Crystal  Symmetry  Functional  Formation energy per atom [eV atom⁻¹]
PdSrGeN  P4/nmm  r2SCAN meta-GGA  -0.79
Al3Ni4Nb  R-3m  r2SCAN meta-GGA  -0.52
Ca8PtAg2  Cm  r2SCAN meta-GGA  -0.29
Al3PdSr  Pnma  r2SCAN meta-GGA  -0.54